First-principles data

SmNiSi3 (Cmmm) | GGA-PBE | E<sub>form</sub>: -0.68 eV/atom